Computed values

r2SCAN ΔSCF on r2SCAN+rVV10 geometries gives a C atom (bonded to H, 2 C and Hf; one of 5 alike) of intact adsorbed HfCp(NMe2)3 on pristine tungsten (110) substrate (surface coverage 0.88 nm⁻²) (remark: its lab check passed, but had no case like this; the hole is probably overscreened in this small cell; a charge-transfer final state, so the main line may lie higher) a core-level C 1s binding energy (from the Fermi level, calibrated to one measured line) of 285.21 eV.

HSE06 ΔSCF on r2SCAN geometries predicts that an O atom (neighbours Ga at 1.83 Å (which has 4 O), Zn at 1.89 Å (4 O), Zn at 1.95 Å (4 O)) in amorphous In-Ga-Zn oxide (In:Ga:Zn = 1:1:2) (defect-free, quenched sample 1) (remark: not checked against measurements; a learned potential made the glass) has a core-level O 1s binding-energy shift (relative to its element's mean in the defect-free film) of -0.16 eV.

transition-state theory on r2SCAN+rVV10 predicts that the reaction Si-H + NH3 → Si-NH2 + H2 of one molecule with one Si-H bond in hydrogenated amorphous SiC with 42 atomic percent hydrogen (simulated as Si40C44H60) (a single 1.49 Å bond taken as typical, Si under attack has 2 Si–H and 2 Si–C bonds, leaving H is bonded to 1 Si) (remark: not checked against measurements; the glass is a bond-switching model; may be several orders of magnitude too high; no tunnelling or back reaction) has a log10 of the rate constant in s⁻¹ (once the molecule is beside the bond, 25 °C) of -20.7 and a log10 of the rate per bond in s⁻¹ (in equilibrium with the gas at 1 bar, 25 °C) of -27.1.

r²SCAN predicts that a Ga atom (with a share of the trapped electrons; neighbours O at 1.95, 1.95, 2.04 and 2.05 Å; nearest metal Ga at 2.42 Å; 2.61 Å from the defect) at interstitial H (charge -1; as a hydroxyl; nearest metals Ga at 2.6 Å, Ga at 2.6 Å, Ga at 2.8 Å, Ga at 2.9 Å and Ga at 3.1 Å) in amorphous-phase Ga2O3 (remark: not checked against measurements; a learned potential made the glass; metals trap two of the electrons, and in HSE06 such forms are almost never as stable as charge +1; includes a lasting rearrangement of the glass; without the cell's charged background, about 0.2 eV higher per unit of positive charge; with the core hole its sign may differ) has an initial-state Ga 1s binding-energy shift (relative to its element's mean in the defect-free film) of -0.33 eV and an initial-state Ga 1s binding-energy shift (relative to the same atom without the defect) of 0.22 eV.